Hf2S2TeSe (No. 44) by HSE06 (remark: doubtful) => theoretical band gap Eg 0.23 eV
InAlS2 (C2) by HSEsol => theoretical band gap Eg 1.84 eV